{"formula": "Sn2AsTeSe3", "sg": "C2", "xc": "SevenNet-0 (machine-learned potential)", "remark": "without LO-TO splitting", "top optical phonon [cm⁻¹]": 190}
{"formula": "PbBiSe2F", "sg": "P4/nmm", "case": "constrained to the BaBiSe2F lattice", "xc": "r2SCAN meta-GGA", "mean electron mass [electron masses]": 0.19}
{"formula": "VCrB2", "sg": "Cm", "xc": "DFT-LDA", "remark": "doubtful: it includes the strain energy of another functional's geometry", "energy relative to the C2/m order [meV/atom]": -2.602}
{"formula": "Cs3RbOI2", "sg": "Immm", "case": "(001) biaxial strain, ε = -1%", "xc": "DFT (PBEsol)", "calculated smallest direct gap [eV]": 0.901}
{"formula": "Hf2Pd3Au4", "sg": "C2/m", "case": "+2.4% strain along the [010] axis, no transverse cell relaxation", "xc": "r2SCAN meta-GGA", "mean distance to the nearest neighbour [Å]": 2.823, "shortest distance from Pd to its first shell of neighbours [Å]": 2.778, "longest distance from Pd to its first shell of neighbours [Å]": 2.997}
{"formula": "C23H11F5O2S2", "sg": "P-1", "case": "at p = 0.5 GPa", "xc": "HSE06+D3(BJ)", "remark": "doubtful: the cell isn't fully relaxed", "calculated band gap [eV]": 2.40}
{"formula": "NpRh2Ge2", "sg": "I4/mmm", "case": "+4.5% strain along the [001] axis, no transverse cell relaxation", "xc": "DFT (PBEsol)", "density of states within about 0.2 eV of the Fermi level [states/eV per atom]": 1.764, "spin polarisation near the Fermi level [%]": 73.37, "largest spin moment on one atom [μB]": 3.721, "energy relative to the unstrained cell [meV/atom]": 22.52, "uniaxial stress, positive in tension [GPa]": 8.789}
{"formula": "carbon diselenide (CSe2)", "sg": "P4_2/mnm", "xc": "r2SCAN+rVV10", "remark": "doubtful", "hole mass (harmonic mean over directions) [m_e]": 1.032}
{"formula": "Co6BGa2", "sg": "P-62m", "case": "without spin polarization", "xc": "r2SCAN meta-GGA", "volume [Å³ per atom]": 10.3}
{"formula": "La4Cd4SiGe3", "sg": "C2", "xc": "r2SCAN meta-GGA", "density of states within about 0.4 eV of the Fermi level [states/eV per atom]": 0.491, "shear modulus (Hill average) [GPa]": 40.34, "Young's modulus (Hill average) [GPa]": 100.9, "Poisson's ratio (Hill average)": 0.251, "longitudinal speed of sound in a polycrystal [km/s]": 4.245, "transverse speed of sound in a polycrystal [km/s]": 2.449}
{"formula": "Sr4In2Zn6Sn3Ge5", "sg": "Fmm2", "case": "(001) biaxial strain, ε = +1.5%", "xc": "HSE06 hybrid DFT", "density of states within about 0.4 eV of the Fermi level [states/eV per atom]": 0.177, "energy relative to the unstrained cell [meV/atom]": 3.749, "mean in-plane stress, positive in tension [GPa]": 1.619}
{"formula": "Cs2PtC6N6", "sg": "P-31m", "xc": "DFT (PBEsol)", "bulk modulus [GPa]": 13}
{"formula": "ScTe", "sg": "P63/mmc", "case": "-1% biaxial strain in the (0001) plane", "xc": "GAM", "density of states within about 0.2 eV of the Fermi level [states/eV per atom]": 0.623, "energy relative to the unstrained cell [meV/atom]": 0.826, "mean in-plane stress, positive in tension [GPa]": -0.447}
{"formula": "Ge2Sn2TeSSe2", "sg": "Cm", "case": "at 0.5 GPa", "xc": "HSE06 hybrid DFT", "calculated band gap [eV]": 0.73}
{"formula": "Sn2Ge3SSe4", "sg": "R3m", "xc": "MACE-MPA-0 (machine-learned potential)", "volume [Å³ per atom]": 24.8}
{"formula": "NiB4", "sg": "R-3m", "case": "(0001) biaxial strain, ε = +0.8%", "xc": "r2SCAN meta-GGA", "density of states within about 0.2 eV of the Fermi level [states/eV per atom]": 0.163, "energy relative to the unstrained cell [meV/atom]": 1.257, "mean in-plane stress, positive in tension [GPa]": 3.335}
{"formula": "NaGaCl3Br", "sg": "Cm", "case": "-3.6% uniaxial strain along [010]", "xc": "DFT-LDA", "calculated band gap [eV]": 3.64}
{"formula": "Al5P3As2", "sg": "C2", "xc": "TASK", "hole mass (harmonic mean over directions) [m_e]": 0.362}
{"formula": "Mg2Co2Ga", "sg": "Immm", "xc": "r2SCAN meta-GGA", "density of states within about 0.2 eV of the Fermi level [states/eV per atom]": 0.557, "spin polarisation near the Fermi level [%]": -25.65, "largest spin moment on one atom [μB]": 1.106}
{"formula": "Pb3ZrTi2O9", "sg": "Cmmm", "case": "at p = 6 GPa", "xc": "PET-MAD-S 1.6 (machine-learned potential)", "volume [Å³ per atom]": 12.5}
{"formula": "IrPd", "sg": "I4_1/amd", "case": "constrained to the IrNi lattice", "xc": "r2SCAN meta-GGA", "elastic constant C13 [GPa]": 456.9, "elastic constant C33 [GPa]": 801.7, "elastic constant C44 [GPa]": 259.1, "Poisson's ratio (Hill average)": 0.332, "longitudinal speed of sound in a polycrystal [km/s]": 6.624, "transverse speed of sound in a polycrystal [km/s]": 3.320}
{"formula": "Sc3CoIn", "sg": "P63/mmc", "case": "-0.8% uniaxial strain along [1-100]", "xc": "r2SCAN-L", "calculated band gap [eV]": 0.00}
{"formula": "MgNbCu2", "sg": "Fm-3m", "xc": "PET-OMat-S (machine-learned potential)", "bulk modulus [GPa]": 119}
{"formula": "Fe2Rh3Ge", "sg": "P-3m1", "xc": "r2SCAN meta-GGA", "volume [Å³ per atom]": 13.5}
{"formula": "ScGe2BiTe5", "sg": "P3m1", "case": "-2% biaxial strain in the (0001) plane", "xc": "GLLB-SC", "mean electron mass [electron masses]": 0.82}
{"formula": "chalcopyrite magnesium germanium diarsenide", "case": "at p = 0.5 GPa", "xc": "DFT-LDA", "shear modulus (Hill average) [GPa]": 25.30, "Young's modulus (Hill average) [GPa]": 66.76, "elastic constant C11 [GPa]": 91.18, "elastic constant C12 [GPa]": 47.61, "elastic constant C13 [GPa]": 51.89}
{"formula": "In2GeSTe2", "sg": "P3m1", "xc": "optPBE-vdW", "density of states within about 0.2 eV of the Fermi level [states/eV per atom]": 0.249}
{"formula": "Mg2Zn2S3Te", "sg": "R3m", "xc": "HLE16", "mean electron mass [electron masses]": 0.31}
{"formula": "MgRu2CoC", "sg": "P4/mmm", "xc": "r2SCAN meta-GGA", "bulk modulus [GPa]": 231}
{"formula": "VCu", "sg": "Pm-3m", "case": "constrained to the VRu lattice", "xc": "PET-OMat-S (machine-learned potential)", "elastic constant C11 [GPa]": 103.0, "elastic constant C12 [GPa]": 152.1, "elastic constant C44 [GPa]": 81.68}
{"formula": "LaBi2O4Cl", "sg": "P4/mmm", "case": "(001) biaxial strain, ε = -0.5%", "xc": "HISS", "mean electron mass [electron masses]": 0.30}
{"formula": "FrNa2LiCu2P2", "sg": "C2/m", "xc": "DFT (PBEsol)", "volume [Å³ per atom]": 23.5}